Simulation summary

| formula | symmetry | theory | result |
|---|---|---|---|
| La2Ag4InGa | #166 | DFT (LDA) | formation energy -0.3 eV/atom |
| spinel Sn3N4 | #227 | DFT-PBEsol | volume 13 Å³/atom |
| MgCo3O4 | P3m1 | rigid-ion Morse (force field) | lowest optical phonon at the zone centre (negative if imaginary) 80.24 cm⁻¹ |
| AuSbSSe | #160 | LAK | hole mass (harmonic mean over directions) 0.565 m_e |